Calculated properties

[scalar-relativistic Hartree-Fock] an isolated pair of neutral Mo and Ba atoms, lowest electronic state found, relative to the separate atoms (remark: not checked against measurements): interatomic potential at 0.35 Å = 8812.3 eV, interatomic potential at 0.4 Å = 6078.3 eV, interatomic potential at 0.45 Å = 4385.9 eV, interatomic potential at 0.5 Å = 3260.1 eV, interatomic potential at 0.6 Å = 1867.0 eV, interatomic potential at 0.7 Å = 1086.0 eV
[scalar-relativistic CCSD(T)] isolated F⁰–Sn⁰ atom pair, lowest-energy state found, with respect to the isolated atoms (remark: not checked against measurements): interatomic potential at 1.1 Å = 43.39 eV, interatomic potential at 1.2 Å = 23.90 eV, interatomic potential at 1.3 Å = 11.78 eV, interatomic potential at 1.4 Å = 4.402 eV, interatomic potential at 1.5 Å = -0.002 eV, interatomic potential at 1.6 Å = -2.555 eV
[scalar-relativistic Hartree-Fock] an isolated pair of neutral Kr and Nb atoms, lowest electronic state found, relative to the separate atoms (remark: not checked against measurements): interatomic potential at 0.3 Å = 9282.2 eV, interatomic potential at 0.35 Å = 6189.5 eV, interatomic potential at 0.4 Å = 4328.2 eV, interatomic potential at 0.45 Å = 3165.2 eV, interatomic potential at 0.5 Å = 2277.8 eV, interatomic potential at 0.6 Å = 1228.2 eV
[scalar-relativistic CCSD(T)] isolated Br⁰–Ag⁰ atom pair, lowest-energy state found, with respect to the isolated atoms (remark: not checked against measurements): interatomic potential at 1.6 Å = 9.807 eV, interatomic potential at 1.8 Å = 1.940 eV, interatomic potential at 2 Å = -1.370 eV, interatomic potential at 2.2 Å = -2.591 eV
[scalar-relativistic PBE0] an isolated pair of neutral He and Na atoms, lowest electronic state found, relative to the separate atoms (remark: not checked against measurements): interatomic potential at 2 Å = 0.323 eV, interatomic potential at 2.2 Å = 0.223 eV, interatomic potential at 2.4 Å = 0.162 eV, interatomic potential at 2.6 Å = 0.119 eV, interatomic potential at 2.8 Å = 0.086 eV, interatomic potential at 3 Å = 0.062 eV
[scalar-relativistic CCSD(T)] isolated Cl⁰–Te⁰ atom pair, lowest-energy state found, with respect to the isolated atoms (remark: not checked against measurements): interatomic potential at 1.5 Å = 18.84 eV, interatomic potential at 1.6 Å = 10.96 eV, interatomic potential at 1.8 Å = 2.278 eV, interatomic potential at 2 Å = -1.262 eV, interatomic potential at 2.2 Å = -2.433 eV
[scalar-relativistic LDA] isolated Se⁰–Ba⁰ atom pair, lowest-energy state found, with respect to the isolated atoms (remark: not checked against measurements): interatomic potential at 0.7 Å = 912.5 eV, interatomic potential at 0.8 Å = 550.8 eV, interatomic potential at 0.9 Å = 345.7 eV, interatomic potential at 1 Å = 226.7 eV, interatomic potential at 1.1 Å = 152.8 eV, interatomic potential at 1.2 Å = 104.2 eV
[scalar-relativistic ωB97M-V] an isolated pair of neutral Ar and Pd atoms, lowest electronic state found, relative to the separate atoms (remark: not checked against measurements): interatomic potential at 2 Å = 1.092 eV, interatomic potential at 2.2 Å = 0.298 eV, interatomic potential at 2.4 Å = 0.023 eV